LAK on r2SCAN geometries predicts that an O atom (bonded to 2 In and 1 Zn; to 2 In and 2 Zn without the defect; 2.75 Å from the defect) at an O vacancy holding one H (charge +1; as H on metal; the missing O was bonded to 1 In, 1 Ga and 2 Zn; nearest metals Ga at 1.9 Å, Zn at 2.3 Å, Zn at 2.4 Å, In at 2.5 Å and Zn at 3.2 Å) in a-InGaZnO₄ (remark: such values missed their lab check; a learned potential made the glass) has an oxygen-17 quadrupolar coupling C_Q of 4.57 MHz.